Tc2Al (space group I4/mmm) (-0.75% uniaxial strain along [001]) was studied in r2SCAN meta-GGA, where its near-Fermi-level density of states (DOS, window half-width ≈ 0.2 eV) equals 0.535 states/eV per atom, its Fermi velocity averaged over the Fermi surface equals 4.424 10⁵ m/s, its E_strained − E_unstrained equals 0.461 meV per atom and its uniaxial stress (+ tensile, − compressive) equals -1.256 GPa.
siderite (FeCO3) (space group R-3c) (+2% biaxial strain in the (11-20) plane, other dimensions held) was studied in r2SCAN meta-GGA, where its near-Fermi-level density of states (DOS, window half-width ≈ 0.2 eV) equals 0.844 states/eV per atom, its spin polarization near EF equals -100 % and its highest spin magnetic moment among all atomic sites equals 3.681 Bohr magnetons. Experiment gives unstrained FeCO3 (calcite type, R-3c) an ordered moment of 5 μB (for Fe, neutron diffraction).
Within DFT (PBE), PbOS (space group P4/nmm) (on the lattice of MoOS) is found to have a near-Fermi-level density of states (DOS, window half-width ≈ 0.2 eV) of 0.529 states/eV per atom.
Within DFT (PBEsol), HfV2Si6 (space group C222) is found to have a near-Fermi-level density of states (DOS, window half-width ≈ 0.2 eV) of 0.310 states/eV per atom.